Simulation summary

1. Si_C near the interface of SiO$_2$ on polar 4H-SiC faces, structure model 3, within the 4H-SiC layer, 3.8 Å from its Si-polar (0001) face adjoining SiO$_2$ at interface 1, site bonded to 4 Si: HSE06 (remark: one site in one model; one charge is only metastable; this method missed its lab check) optical charge-transition level from charge +2 to +1, relative to the 4H-SiC VBM 0.23 eV, reorganization energy in the final charge state, q = +2 → +1 0.56 eV, configuration coordinate displacement ΔQ for the +2/+1 transition 2.3 amu^½ Å